| Compound | Space group | Functional | Formation energy [eV atom⁻¹] |
|---|---|---|---|
| trigonal Li2Ti4O9 | #165 | HSE06 hybrid DFT | -3.02 |
| LiBaN | P4/nmm | r²SCAN+rVV10 | -0.42 |
| monoclinic Pt3HfO8 | #10 | r2SCAN meta-GGA | -1.35 |
| Mg2ZnN2 | I4/mmm | r2SCAN meta-GGA | -0.67 |
| Cu6Zn6Al | Fmm2 | r2SCAN meta-GGA | -0.14 |
| tetragonal BaPb4O5 | #85 | HSE06 hybrid DFT | -1.34 |
| trigonal Rb3KBa2Cu2 | #164 | r2SCAN meta-GGA | 0.01 |
| BiCu2BS4 | P3121 | r2SCAN meta-GGA | -0.35 |
| orthorhombic Ba5Pd4S2 | #71 | DFT (PBEsol) | -1.06 |
| Sr2IrO3 | Immm | r2SCAN meta-GGA | -2.21 |
| rhombohedral PbZrO3 | #148 | r²SCANh | -2.69 |
| suanite (Mg2B2O5) | - | r2SCAN meta-GGA | -2.85 |
| GdAl(BO3)2 | Ibam | r2SCAN meta-GGA | -3.09 |
| tetragonal TaVIr2Ge2 | #122 | r2SCAN meta-GGA | -0.62 |
| tetragonal CuAuAl4 | #123 | r2SCAN meta-GGA | -0.34 |
| orthorhombic TlBaO3 | #74 | r2SCAN meta-GGA | -1.49 |